At the r2SCAN+rVV10 level, CdMnP (P4/nmm, #129) shows a density of states within about 0.2 eV of the Fermi level of 0.316 states/eV per atom, a spin polarisation near the Fermi level of 2.74 % and a largest spin moment on one atom of 3.714 μB.
At the HSE06 level, Mg₂EuAs₂ (P3̄m1, #164) (-1% biaxial strain in the (0001) plane) shows a magnetic moment of 1.40 μB/atom.
According to r2SCAN, As2Al2N3P (Pmm2) (remark: doubtful) has a formation energy of -0.06 eV/atom.
According to SevenNet-0 (machine-learned potential), In2SbGaAlAs5 (Cm) (+1.5% uniaxial strain along [001]) has an energy relative to the unstrained cell of 0.727 meV/atom and a uniaxial stress, positive in tension of 0.560 GPa.
At the PBEsol+DMFT level, RbCrS₂ (R3m, #160) (+1% biaxial strain in the (10-10) plane) shows a largest lasting moment of a d shell in the paramagnet of 3.160 μB and a largest instantaneous moment of a d shell of 3.358 μB.
At the PBEsol level, Sn5GeSiC (Pm) shows a mean distance from Ge to its nearest neighbour of 2.542 Å and a mean distance from Sn to its nearest neighbour of 2.472 Å.
At the r2SCAN level, BaSrLa₂I₁₀ (C2, #5) shows a density of 5.197 g/cm³, a mean distance to the nearest neighbour of 3.334 Å, a lattice constant a of 6.441 Å, a lattice constant b of 22.16 Å, a lattice constant c of 7.958 Å and a β of the conventional cell of 94.49 °.
At the r2SCAN level, Al₅P₃Sb₂ (I4̄m2, #119) (remark: doubtful) shows an electron effective mass of 0.49 m_e.
According to LDA, Rb₅Li₃O₄ (P4̄3m, #215) (remark: doubtful: it includes the strain energy of another functional's geometry) has an energy of mixing from Li2O and Rb2O in the Fm-3m structure of 398.0 meV/atom.
According to N12, ZrNi₂Hg₃ (P6/mmm, #191) has a volume of 18.4 Å³/atom.
According to r2SCAN+D3(BJ), SrSiAsP (I2₁2₁2₁, #24) has a hole mass (harmonic mean over directions) of 0.358 m_e and a highest zone-centre vibration of the computed cell of 485.4 cm⁻¹.
At the r2SCAN+D3(BJ)-ATM level, Ca₃Ga₂O₆ (I4/mmm, #139) (at 9 GPa) (remark: without LO-TO splitting) shows a highest zone-center phonon of 753 cm-1.
According to PBEsol, In₄P₃As (P3m1, #156) (+0.8% uniaxial strain along [0001]) has a lowest optical phonon at the zone centre (negative if imaginary) of 38.11 cm⁻¹.
According to MS1, LaScAg₂F₈ (I4/mmm, #139) has a volume of 14.6 Å³/atom.
According to PBEsol, Li₂Ba₂BiAs (P6̄m2, #187) (remark: without LO-TO splitting) has a highest zone-center phonon of 363 cm-1.
According to PBEsol, In3AlAs3Sb (Pm) has a formation energy of -0.18 eV/atom.
According to OFR2, MnCoPtAu (Pmmm, #47) (remark: not the ground state; doubtful: the run may have ended in a false, metastable or unconverged electronic or spin state) has a spin polarisation near the Fermi level of -54.83 %.
According to rVV10, Sn₄TeS₅ (Cm, #8) has a density of states within about 0.4 eV of the Fermi level of 0.414 states/eV per atom, a shear modulus (Hill average) of 13.48 GPa, a Young's modulus (Hill average) of 36.12 GPa, a highest zone-centre vibration of the computed cell of 251.2 cm⁻¹ and a Poisson's ratio (Hill average) of 0.340.
At the DSH level, CsLiZnSe₂ (I4̄m2, #119) shows a calculated smallest direct gap of 3.906 eV.
According to HSE06, BaZrCo₂ (P4/mmm, #123) (remark: without LO-TO splitting) has a highest zone-center phonon of 187 cm-1.
At the r2SCAN+SOC level, Ta₂CSn (R3̄m, #166) shows a density of states within about 0.2 eV of the Fermi level of 0.548 states/eV per atom and a mean Fermi velocity of 5.224 10⁵ m/s.
At the MS2 level, VWTaRu (F4̄3m, #216) shows a formation energy of -0.07 eV/atom.
At the r2SCAN level, IrAsTe (P2₁3, #198) shows a bulk modulus of 153 GPa.
According to r2SCAN, Sr2Ca2Ru4SiGe3 (I4mm) (+1.6% biaxial strain in the (001) plane) has a strain normal to the (001) plane of -1.885 %.